{"formula": "ZnGaInO₄", "sg": "P2/m, no. 10", "case": "Si_Ga–Oᵢ center, Ga and Zn ordered in rows, charge -1, C1 symmetry", "xc": "PBEsol at r2SCAN's lattice", "average Si–O bond length over 4 bonds to the defect Si [Å]": 1.703, "2nd shortest d(O–Si) at the defect [Å]": 1.704}